amorphous hydrogenated silicon with 10 at.% hydrogen content (simulated as H12Si108), reaction Si-Si + NH3 → Si-NH2 + H-Si of one molecule with one Si-Si bond, at one 2.45 Å bond picked for a low product, with the attacked Si bonded to 1 H and 3 Si, and the leaving Si to 4 Si at angles of 109°, 119° and 122° to the bond; r²SCAN+rVV10 (remark: a learned potential made the glass; other bonds change too; some cells of the glass have a lower form; the energy may include a settling of the glass); zero-point correction ΔE_ZPE for the intact molecule adjacent to the bond before reaction (vs. isolated molecule and pristine glass) 0.10 eV